Computed values

Task: estimate the PBEsol+SOC result for the (001) surface of PuSb (plutonium monoantimonide) in Fm$\bar{3}$m (9.2 Å thick film).
Answer: surface formation energy 0.78 J/m2